Calculations on the neutral As_i defect in In6GaAs6Sb (No. 1) (vs. pure elements, 28 atoms/cell) with HSE06 (remark: doubtful) yield an energy of formation of 2.87 eV.
Calculations on the neutral V_Sn defect (site 1 of 2) in MgSn3Zn2O6 (No. 25) (vs. pure elements, 24 atoms/cell) with vdW-DF-cx (remark: doubtful: it includes the strain energy of another functional's geometry) yield an energy of formation of 3.01 eV.
Calculations on the (11-20) surface plane of RuCo3Cu (No. 160) (3.8 Å thick) with PET-OMat-S (machine-learned potential) yield a specific surface energy of 2.34 J/m2.
With BEEF-vdW, we obtain for the As_S defect (site 1 of 3) in TiPt4S3Se7 (No. 156) (site fraction 1/9) (remark: doubtful: it includes the strain energy of another functional's geometry) a substitutional energy of 0.44 eV.
Calculations on the (001) surface plane of monoclinic CsSnCl3 (No. 14) (23.0 Å thick) with PBEsol yield a mean nearest-neighbour distance of 2.731 Å, a slab thickness d between the centres of the outermost atoms of 22.04 Å and a closest atom–atom distance of 2.499 Å.
Calculations on Pb4CdTeSSe3 (No. 6) with r2SCAN (remark: doubtful: it includes the strain energy of another functional's geometry) yield a mixing energy relative to Pb4CdS2Se3 and Pb4CdTe2Se3 in the R3m structure of 9.599 meV/atom.
Calculations on the (010) surface of Ti5In (Amm2) (8.8 Å film) with LDA yield a workfunction of 3.44 eV.
With PBEsol, we obtain for Nb6Ta4MoTi (No. 44) a N(E) within ~0.4 eV of EF of 1.311 states/eV per atom and a mixing energy relative to Nb6Mo5Ti and Nb6Ta5Ti in the Immm structure of -0.019 meV/atom.
With HSE06+D3(BJ), we obtain for the neutral V_Ta defect in TaSn2S4Se2 (No. 164) (36-atom supercell) a N(E) within ~0.4 eV of EF of 0.252 states/eV per atom.
With r2SCAN+SOC, we obtain for the (100) surface plane of Pd2SnP (No. 62) (13.8 Å thick) (remark: doubtful: it includes the strain energy of another functional's geometry) a specific surface energy of 0.95 J/m2.
With r2SCAN+rVV10, we obtain for a neutral Ni vacancy (5-fold site) in MgLa2Ni3Sb4 (P-4m2) (30-atom cell) a N(E) within ~0.4 eV of EF of 0.374 states/eV per atom.
Calculations on the (110) surface plane of FeCoNi4 (No. 25) (6.0 Å thick) with SOGGA yield a workfunction of 5.02 eV.